Calculations on the (112) surface of intermetallic MgCrPd6 [P4/mmm] (MgCrPd6 termination above MgCrPd6) with r2SCAN yield an isotropic part of the surface stress tensor (positive for tension) of 1.7 N/m.